One Ne atom in amorphous SiO2 containing one OH for every six silicon atoms (simulated as Si36O75H6) (at the bottleneck of one simulation cell, within a ring of 7 Si and 7 O, centered 2.15 Å from the nearest atom of the unperturbed glass, shortest contact Ne···O 2.52 Å) was studied in r²SCAN on r²SCAN+rVV10 geometries (remark: not checked against measurements; the glass is a bond-switching model), where its gas permeation barrier, taken as the maximum insertion energy along the easiest path through the glass with respect to the free gas equals 0.31 eV and its diffusion activation energy E_D (maximum along the most favourable pathway through the glass, measured from the most stable site) equals 0.37 eV. Within r²SCAN on r²SCAN+rVV10 geometries, one CH4 molecule in amorphous SiO2 of ordinary density, built by bond switching (at one cell's bottleneck, in a ring of 7 Si and 7 O atoms, centred 2.22 Å from the nearest atom of the undisturbed glass, closest contact H to O 2.11 Å) (remark: not checked against measurements; the glass is a bond-switching model) is found to have a gas permeation barrier, taken as the maximum insertion energy along the easiest path through the glass with respect to the free gas of 1.99 eV and a diffusion activation energy E_D (maximum along the most favourable pathway through the glass, measured from the most stable site) of 2.08 eV. Within rev-vdW-DF2 on r²SCAN+rVV10 geometries, one CO2 molecule in OSG (SiCOH) with two methyl groups per three Si atoms (modeled as Si27C18O45H54) (at one supercell's bottleneck, with a closest O–H contact of 2.29 Å and its centre 1.99 Å from the nearest atom of the empty host) (remark: not checked against measurements; the glass is a bond-switching model; one of the path's saddles is unconfirmed, so the barrier may be too low; a lower path may be missing) is found to have a gas permeation barrier, taken as the maximum insertion energy along the easiest path through the glass with respect to the free gas of 0.12 eV and a diffusion activation energy E_D (maximum along the most favourable pathway through the glass, measured from the most stable site) of 0.40 eV. Within rev-vdW-DF2 on r²SCAN+rVV10 geometries, one NO molecule in a-SiCN:H with 39 at.% H (modeled as Si36N22C28H54) (at one supercell's bottleneck, with a closest N–H contact of 2.21 Å and its centre 2.06 Å from the nearest atom of the empty host) (remark: not checked against measurements; the glass is a bond-switching model; the search can miss sites where the gas takes an electron or reacts; the barrier is only a lower bound for its path; the top is approximate, as no saddle converged) is found to have a gas permeation barrier, taken as the maximum insertion energy along the easiest path through the glass with respect to the free gas of -0.03 eV and a diffusion activation energy E_D (maximum along the most favourable pathway through the glass, measured from the most stable site) of 0.29 eV. One Kr atom in amorphous Si4O5N2 (at one cell's bottleneck, in a ring of 6 Si, 1 N and 5 O atoms, centred 1.96 Å from the nearest atom of the undisturbed glass, closest contact Kr to O 2.61 Å) was studied in r²SCAN on r²SCAN+rVV10 geometries (remark: not checked against measurements; a learned potential made the glass), where its gas permeation barrier, taken as the maximum insertion energy along the easiest path through the glass with respect to the free gas equals 3.37 eV and its diffusion activation energy E_D (maximum along the most favourable pathway through the glass, measured from the most stable site) equals 3.37 eV. Within rev-vdW-DF2 on r²SCAN+rVV10 geometries, one H2 molecule in hydrogenated amorphous silicon carbide (SiC:H) with 42% H (modelled as Si40C44H60) (at one cell's bottleneck, in a ring of 12 Si and 12 C atoms, centred 1.54 Å from the nearest atom of the undisturbed glass, closest contact H to H 1.50 Å) (remark: not checked against measurements; the glass is a bond-switching model) is found to have a gas permeation barrier, taken as the maximum insertion energy along the easiest path through the glass with respect to the free gas of 0.89 eV and a diffusion activation energy E_D (maximum along the most favourable pathway through the glass, measured from the most stable site) of 0.90 eV.